First-principles data

Task: estimate the RPBE//r²SCAN+rVV10 result for the removal of one surface atom as H2O(g) on rearranged OH-terminated amorphous Al2O3 after adsorption of 0.9 HCl/nm² (1.11 nm² cell) (remark: not checked against measurements; a rebuilt layer, which a real surface needn't reach; an upper bound; one patch of a glass that a learned potential made).
Answer: energy cost of removal at the easiest site found, with any ligands abstracted from the surface 0.57 eV

Q: What does ωB97X-D3(BJ) give for the gas-phase ligand exchange Hf(C2H5)2F2 + Zn(C2H5)2 → Hf(C2H5)3F + Zn(C2H5)F?
A: The Δ_rS(298 K, 1 bar) is -14.0 J/(mol K) and the zero-point vibrational energy contribution to the heat of reaction is -1.8 kJ mol⁻¹.

Task: estimate the optB86b-vdW on r²SCAN geometries result for Cd on Si's site in MoSi2 [I4/mmm] (remark: not checked against measurements; may not be converged with the cell's size).
Answer: defect formation energy of dissolved Cd, chemical potentials fixed by bulk Cd and bulk Si 2.51 eV

Q: What does HSE06-D3(BJ)//r²SCAN+rVV10 with a ωB97M-V cluster correction give for the reaction Ta-N-H* + TaCl5 → Ta-N-TaCl4* + HCl (next cycle's ligand exchange; following N-H* + TaCl5 → N-TaCl4* + HCl and then N-TaCl4* + NH3 → N-TaCl3(NH2)* + HCl and then N-TaCl3(NH2)* + NH3 → N-TaCl2(NH2)2* + HCl and then N-TaCl2(NH2)2* + NH3 → N-TaCl(NH2)3* + HCl and then N-TaCl(NH2)3* + NH3 → N-Ta(NH2)4* + HCl; the grafted Ta is bonded to one NH of the surface) on β-Si3N4(0001) (NH2: 6.0/nm², NH: 6.0/nm²) (1.50 nm² cell) (remark: r2SCAN+rVV10 missed its lab check on barriers; a lower path may exist; the saddle may be that of another motion)?
A: The intrinsic activation energy (adsorbed state to transition state) is 0.63 eV, the ΔE‡ relative to separated reactants is -1.63 eV, the ΔE‡_rev (from an intermediate) is 0.25 eV and the overall kinetic barrier (largest E_later − E_earlier over all pairs of states, counting desorption) is 0.99 eV.

Q: What does HSE06 give for N_O near the a-HfO2/a-InGaZn4O7 interface (2.9 Å into the amorphous InGaZn4O7 from interface 2, at a site bonded to 1 Ga + 3 Zn) (remark: one site in one model; its depth differs with its charge; this method missed its lab check)?
A: The isotropic 14N hyperfine splitting constant of the atom bearing the most spin density, in the +2 charge state is 33.7 MHz.

Q: What does rev-vdW-DF2 on r²SCAN+rVV10 geometries give for the reaction Ge-Se + HBr → Ge-Br + H-Se of one molecule with one Ge-Se bond in a-GeSe2 (at one 2.39 Å bond picked for a low transition state, with the attacked Ge bonded to 4 Se, and the leaving Se to 2 Ge at an angle of 103° to the bond) (remark: barely checked against measurements; a learned potential made the glass; probably about 0.2 eV too low, to judge by coupled cluster on molecules; the highest of 3 saddles; a higher saddle may lie on the way)?
A: The activation energy relative to the molecule's lowest-energy state next to the bond is 0.40 eV.

Q: What does HISS give for a Ge dangling bond (backed by two Ge and one Si) with B in place of the Ge near the interface of SiO2 on relaxed Si0.25Ge0.75(001) (0.5 Å into the Si0.25Ge0.75 from interface 2) (remark: one site in one model; shallow levels aren't counted)?
A: The stable charge state q at E_F = E_V (Si0.25Ge0.75) is 0.00 e and the q (E_F at Si0.25Ge0.75 CBM) is -1 e.

Task: estimate the PBE0-D3(BJ)//ωB97X-D3(BJ) result for the gas-phase silylation reaction InF3 + SiH2Cl2 → In(SiHCl2)F2 + HF (remark: not checked against measurements).
Answer: enthalpy change from reactants to products at 298 K -16.5 kJ mol⁻¹

Q: What does r²SCAN on HSE06 geometries give for Cr_In in bixbyite indium oxide (charge +2, spin 1/2, on the In site with 6 O at a mean 2.19 Å, about C2 symmetry, nucleus: In with 6 O at 2.09 to 2.37 Å, 3.86 Å from the atom with the most spin, mean of 2 alike) (remark: the isotropic part lacks core polarization)?
A: The ¹¹⁵In isotropic hyperfine constant is 31.3 MHz and the ¹¹⁵In anisotropic HF coupling A_aniso (A∥ = A_iso + 2A_aniso) is 0.68 MHz.

Q: What does HSE06 on r²SCAN+rVV10 geometries give for a polar o-phase (Pca21) ZrO2 (011) film with 8 layers of metal ions and vacuum on both sides (polar axis c, at -3% biaxial strain, bare) (remark: this method missed its lab check; it may have no barrier to the lower form; only metastable; the k-mesh can miss a band edge)?
A: The IP (bulk VBM, P⁺ surface) is 7.08 eV and the IE from the bulk valence band edge (P⁻ face) is 8.58 eV.

Q: What does rev-vdW-DF2 give for Co(CO)3(NO)* → Co(CO)3* + NO* on N-precovered, Si-terminated CoSi2(111) (5.4 N/nm²) (1.12 nm² cell) (remark: this method missed its lab check on clean surfaces' barriers; the layer has a lower arrangement that the search missed; the barrier may be too high, as the path starts above the reactants' lowest state; the saddle has no imaginary mode on a rigid slab; the surface itself rearranges; the layer rearranges into a higher form than its reference, and a lower one may exist; may include a further rebuilding of the surface; the layer is metastable)?
A: The saddle-point energy with respect to the gaseous reactant is -0.98 eV.

Q: What does HSE06 give for diffusion of interstitial B in fluorite calcium fluoride (path: the lowest for long-range travel, charge -1) (remark: a rival form or path lies close; the supercell may bias an open shell's anisotropy; not checked against measurements)?
A: The biaxial strain sensitivity of the activation energy for migration, (001) plane, tension positive, signed minimum over orientations is -66 meV/%, the biaxial strain sensitivity of the activation energy for migration, (001) plane, tension positive, signed maximum over orientations is 35 meV/%, the min. dE_m/dε over orientations (uniaxial stress ∥ [110], tensile ε > 0) is -86 meV/% and the largest (most positive) strain coefficient of the migration energy among orientations, under uniaxial tension along [110] is 52 meV/%.

Task: estimate the r²SCAN with HSE06 band edges result for Sc_Ta in anosovite-type tantalum(V) nitride (on the 4c site with 6 N neighbours at a mean 2.08 Å, with chemical potentials relative to the elements of -3.73 eV for Sc and -1.68 eV for Ta) (remark: a lower state may be missing; not checked against measurements).
Answer: formation energy at the VBM for charge state +4 0.91 eV, formation energy at the VBM for charge state -2 4.71 eV and ΔH_f (E_F = E_VBM + E_g/2) 2.44 eV

Task: estimate the optB88-vdW//rev-vdW-DF2 result for the reaction CF2C(OH)CHC(CF3)OH* → CF3C(O)CHC(CF2)OH* + H* on Al/Cu-terminated η2-CuAl(001) (axes b < c < a) (remark: not checked against measurements).
Answer: surface reaction energy ΔE, each adsorbate in its own cell -0.78 eV

Q: What does r²SCAN molecular dynamics give for the recoil ejection of HfF from the surface of hydroxylated monoclinic HfO2(-111), with 2.3 terminal OH and 2.3 bridging OH per nm², then modified (OH replaced by F: 4.6 per nm²) (kick along the outward normal to the group HfF as a whole with ligands that it shared with its neighbours, which has 5 Hf-O, 1 Hf-F and 1 F-Hf bonds to the surface and whose Hf lies 1.19 Å below the highest atom, 1.31 nm² cell at 0 K, one trajectory after a recoil of 19.54 eV) (remark: may be off, as the trajectory didn't conserve energy well)?
A: The outgoing polar angle θ_out of HfF2O at the point of escape is 53 degrees, the lateral center-of-mass kinetic energy of HfF2O upon detachment from the surface is 1.35 eV, the E_kin (rot. + vib.) of the outgoing HfF2O as it escapes the surface is 1.88 eV, the E_kin of the slab at the instant the ejected HfF2O clears the surface is 2.38 eV and the maximum substrate atom displacement at the moment of HfF2O escape is 0.57 angstrom.

Q: What does rev-vdW-DF2//r²SCAN+rVV10 give for the removal of one surface atom as CCl2(g) on Cl-adsorbed diamond(100) (θ = 15.8 Cl/nm², clean starting surface: 2×1, symmetric dimers) (1.01 nm² cell) (remark: not checked against measurements; a rebuilt layer, which a real surface needn't reach; an upper bound; r2SCAN+rVV10's magnetism here may be an artefact)?
A: The energy cost of removal at the easiest site found, with any ligands abstracted from the surface is 6.00 eV.

Q: What does HSE06 give for a Ga_Si-Cr_i pair in diamond cubic silicon (in its lowest form at each charge)?
A: The hydrostatic strain-induced shift in formation energy for charge state q = +1 at ΔV/V = -1.5%, with E_F at the valence band maximum is 106 meV, the hydrostatic strain-induced shift in formation energy for charge state q = +1 at ΔV/V = +1.5%, with E_F at the valence band maximum is -103 meV, the formation energy shift for q = +1 at E_F = E_V under -2% in-plane biaxial strain on (001), energetically preferred orientation is 184 meV, the formation energy shift for q = +1 at E_F = E_V under +2% in-plane biaxial strain on (001), energetically preferred orientation is -76 meV, the strain-induced shift in formation energy for the lowest-energy defect orientation, uniaxial stress along [110], -1% strain, q = +1, E_F = E_VBM is 78 meV and the strain-induced shift in formation energy for the lowest-energy defect orientation, uniaxial stress along [110], +1% strain, q = +1, E_F = E_VBM is -22 meV.

Task: estimate the r2SCAN result for a Ga atom (bonded to 5 O; to 4 O without the defect; 3.47 Å from the defect) at an O vacancy (charge +2; the missing O was bonded to 3 Ga and 1 Zn; nearest metals Ga at 1.9 Å, Ga at 2.3 Å, Zn at 2.5 Å, Ga at 2.8 Å and Ga at 3.0 Å) in amorphous Ga-Zn-O with Ga:Zn = 5:1 (remark: such values missed their lab check; a learned potential made the glass; includes a lasting rearrangement of the glass).
Answer: quadrupole interaction constant C_Q of the ⁷¹Ga nucleus -8.6 MHz and EFG tensor asymmetry 0.30

Task: estimate the r2SCAN result for an N vacancy near the Si3N4/polar-Al0.25Ga0.75N interfaces (3.3 Å into the Al0.25Ga0.75N from interface 2, the N face, (000-1), of Al0.25Ga0.75N against Si3N4, total charge +2, reaction: H in the N vacancy → the vacancy + H on a nearby anion) (remark: one path at one site in one model; not checked against measurements).
Answer: ΔE = E_final − E_initial -0.52 eV

Q: What does r²SCAN+rVV10 give for P21/c Hf0.25Zr0.75O2 with 6.25% of the cations replaced by Ga, charge-balanced by O vacancies at 1.56% site concentration (stress-free, one quasi-random Zr23Hf7Ga2O63 cell)?
A: The average Bader charge of Ga is 2.00 e, the average Bader charge of Zr is 2.68 e, the average Bader charge of Hf is 2.72 e and the average Bader charge of O is -1.34 e.

Q: What does r2SCAN give for a freestanding [0001]-oriented nanowire, 0.81 nm in diameter, of Al3Pt2 [P-3m1, no. 164] (17 atoms per repeat, as Al10Pt7)?
A: The fraction of bulk bonds broken in the ideal cut (bond cutoff 3.09 Å) is 31 % and the ratio of undercoordinated to total atoms N_uc/N_tot for the ideal bulk truncation is 82 %.

Task: estimate the PBE0-D3(BJ) on r²SCAN+rVV10 geometries result for the reaction Si-O + H2 → Si-H + H-O of one molecule with one Si-O bond in a-ZrSiO4 (at one 1.59 Å bond picked for a low transition state, with the attacked Si bonded to 4 O, and the leaving O to 1 Si and 1 Zr at an angle of 126° to the bond) (remark: a learned potential made the glass; the attacked bond doesn't fully break).
Answer: theoretical HOMO–LUMO gap of the product cell at Γ 5.72 eV

Q: What does r2SCAN give for an O atom (neighbours Ga at 1.84 Å (which has 4 O), Ga at 1.93 Å (5 O), Zn at 2.12 Å (3 O), Zn at 2.23 Å (4 O); 2.57 Å from the defect) at interstitial H (charge -1; as H on metal; nearest metals Zn at 1.7 Å, Zn at 1.7 Å, Zn at 2.8 Å, Zn at 3.1 Å and Ga at 3.2 Å) in amorphous Ga-Zn oxide (Ga:Zn = 1:1) (remark: such values missed their lab check; a learned potential made the glass; usually not the lowest form at this charge)?
A: The C_Q(¹⁷O) is 3.85 MHz and the EFG tensor asymmetry is 0.79.

Task: estimate the PBEsol on HSE06 geometries result for an As_N-Mn_Ga pair in hexagonal gallium nitride (charge 0, spin 2, about C3v symmetry, nucleus: Ga with 4 N at 1.94 to 2.01 Å, 4.55 Å from the atom with the most spin) (remark: the isotropic part lacks core polarization).
Answer: ⁶⁹Ga isotropic hyperfine coupling 3.67 MHz and anisotropic part (A∥ − a_iso)/2 of the ⁶⁹Ga hyperfine interaction 0.22 MHz

Task: estimate the PBEsol ΔSCF on r²SCAN+rVV10 geometries result for an S atom (in CoHS; bonded to H and Co; accepting an H bond from O) of the adsorbed product of the step O-Co(C5H5)* + H2S → O-Co(SH)* + CpH (earlier: CoCp2 binds at O-H and loses Cp as CpH) on (101) surface of α-cristobalite SiO2 with a single-silanol density of 4.9 nm⁻² (coverage 0.61 per nm²) (remark: not checked against measurements; the product may have lower forms).
Answer: S 2p3/2 BE shift from S with 2 bonded H neighbors in H2S vapor -2.27 eV

Q: What does r²SCAN ΔSCF give for the O atom (of those within 4 Å) whose 1s level changes most at an O vacancy holding one H (charge +1) in amorphous Ga-Zn-O with Ga:Zn = 2:1 (remark: not checked against measurements; a learned potential made the glass; without the cell's charged background, about 0.2 eV higher per unit of positive charge; some sites include a lasting rearrangement of the glass)?
A: The mean O 1s core-level binding-energy shift over 25 sites (relative to the O mean in the defect-free film) is 0.23 eV, the O 1s core-level shift (CLS) from the mean O 1s BE of the defect-free film, minimum across 25 sites is -0.85 eV, the O 1s core-level binding energy shift relative to the O average in the defect-free film (maximum over 25 sites) is 1.15 eV, the O 1s core-level binding energy shift relative to the O average in the defect-free film, averaged over the 7 sites bonded to 2 Ga and 1 Zn is -0.04 eV, the O 1s core-level binding energy shift relative to the O average in the defect-free film, averaged over the 3 sites bonded to 2 Ga and 2 Zn is 0.50 eV and the mean O 1s binding energy of the 8 sites bound to 3 Ga minus that of all O atoms in the defect-free film is 0.67 eV.

Task: estimate the RPBE ΔSCF on r²SCAN+rVV10 geometries result for a C atom (bonded to 3 H and C; one of 12 alike) of intact adsorbed Hf(OtBu)4 on clean Cu(111) (coverage 0.67 per nm²) (remark: not checked against measurements; a charge-transfer final state, so the main line may lie higher).
Answer: core-level C 1s binding-energy shift (relative to C bonded to 3 H and C in gaseous Hf(OtBu)4, after adding the adsorbate-free surface's work function) -0.59 eV

Task: estimate the rev-vdW-DF2 result for the surface reaction CH3C(O)CHC(CH2)O_ads → CH3CCHC(CH2)O_ads + O_ads on NiSi(010) terminated by both Ni and Si atoms (axis convention b < a < c).
Answer: C-O separation at the saddle point for the dissociating bond 1.89 angstrom, imaginary frequency of the transition state (magnitude, rigid slab) 276 cm^-1, net Bader charge of the adsorbate at the transition state -2.62 e and ZPVE correction to the forward barrier height -0.08 eV

Task: estimate the HSE06 result for Sn_Sb in Al4Sb3As [P-43m, no. 215] (an ordered alloy, with the pure elements as reservoirs) (remark: not checked against measurements).
Answer: ΔH_f (E_F = E_VBM + E_g/2) 1.29 eV, most stable charge state with the Fermi level at midgap -1 e, formation energy at the VBM for charge state +1 1.63 eV and formation energy at the VBM for charge state -1 2.00 eV

Task: estimate the HSE06 result for N on O's site next to a vacancy of Mg in MgO [Fm-3m] (charge 0, spin 1/2, about Cs symmetry, nucleus: O with 6 Mg at 1.96 to 2.16 Å, 3.24 Å from the atom with the most spin) (remark: this charge is never the stable one).
Answer: p-projected spin magnetization within the atom's PAW sphere 0.009 electrons

Task: estimate the ωB97M-V/SMD//B3LYP-D4 result for intermediate 2 of the HF2⁻-induced Si-Si bond cleavage of SiH2(SiH3)-SiH3, a cluster model of silicon, in water (6 further explicit waters, etchant at 1 mol/L, associative path; at this point: with the bond broken and a new group on the center).
Answer: central Si atomic charge (IAO) 0.88 e, IAO-derived partial atomic charge on the Si being displaced -0.28 e and Si-F Wiberg bond order (new bond) 0.56

Task: estimate the r2SCAN result for rhodium aluminide [Pm-3m, no. 221] (in shear on (110) along [1-11], other stresses relaxed).
Answer: initial shear modulus 117 GPa